{"formula": "Cr2GaAs", "sg": "P21", "case": "+4.5% shear strain between [100] and [010]", "xc": "GGA-PBEsol", "D(E) averaged from about 0.2 eV below to about 0.2 eV above E_F [states/eV per atom]": 0.929, "electron spin polarization in an energy window around E_F [%]": 22.20, "largest on-site spin moment [μ_B]": 1.258, "ΔE vs. the undeformed cell [meV atom⁻¹]": 7.787, "shear stress τ [GPa]": 4.211}
{"formula": "RbLaAl2Ge2", "sg": "Pmm2", "xc": "GGA-PBEsol", "D(E) averaged from about 0.2 eV below to about 0.2 eV above E_F [states/eV per atom]": 0.465}
{"formula": "B2 nickel monoaluminide", "xc": "r2SCAN meta-GGA", "D(E) averaged from about 0.2 eV below to about 0.2 eV above E_F [states/eV per atom]": 0.400, "average electron speed at the Fermi level [10⁵ m/s]": 7.551, "intraband plasma frequency ω_p (isotropic average) [eV]": 7.336, "directionally averaged resistivity–mean free path product [10⁻¹⁶ Ω m²]": 7.283}
{"formula": "ZrTiSi₂", "sg": "Pmn2₁", "case": "ε_biax = +1% in the (001) plane", "xc": "RPBE", "D(E) averaged from about 0.2 eV below to about 0.2 eV above E_F [states/eV per atom]": 0.299}